{"formula": "MgSSe5Sr5", "sg": "Cm", "xc": "r²SCAN", "hole effective mass (harmonic mean over directions) [mₑ]": 0.481, "highest phonon frequency at q = 0 for the cell used in the calculation [cm^-1]": 216.3, "excess enthalpy over a mechanical mixture of C2/m Sr5MgS6 and C2/m Sr5MgSe6 [meV/atom]": 4.586}
{"formula": "Bi2Ca3O2Sr2", "sg": "P-4m2", "xc": "r²SCAN", "hole effective mass (harmonic mean over directions) [mₑ]": 0.231, "highest phonon frequency at q = 0 for the cell used in the calculation [cm^-1]": 428.2, "excess enthalpy over a mechanical mixture of P4/mmm Sr5Bi2O2 and P4/mmm Ca5Bi2O2 [meV/atom]": 12.31}
{"formula": "Cu2GaInO4", "sg": "Pnnm", "xc": "r²SCAN", "remark": "doubtful", "hole effective mass (harmonic mean over directions) [mₑ]": 3.066}
{"formula": "PbSbO2I", "sg": "Cmcm", "xc": "r²SCAN", "remark": "doubtful", "hole effective mass (harmonic mean over directions) [mₑ]": 0.902}
{"formula": "As4Ga4InP", "sg": "Cm", "xc": "r²SCAN", "hole effective mass (harmonic mean over directions) [mₑ]": 0.132, "highest phonon frequency at q = 0 for the cell used in the calculation [cm^-1]": 350.7}
{"formula": "Li2CdSnSe2Te2", "sg": "C2", "xc": "TPSS", "hole effective mass (harmonic mean over directions) [mₑ]": 0.428}
{"formula": "SrCaO2", "sg": "R-3m", "xc": "r²SCAN", "hole effective mass (harmonic mean over directions) [mₑ]": 0.881, "GH [GPa]": 68.19, "modulus of elasticity (Hill average) [GPa]": 167.8, "second-order elastic constant C11 [GPa]": 189.5, "second-order elastic constant C12 [GPa]": 58.60}
{"formula": "F6PbRb2Zn", "sg": "Fm-3m", "xc": "GGA-PBEsol", "hole effective mass (harmonic mean over directions) [mₑ]": 0.848, "GH [GPa]": 19.02, "modulus of elasticity (Hill average) [GPa]": 51.61, "second-order elastic constant C11 [GPa]": 110.5, "second-order elastic constant C12 [GPa]": 34.86}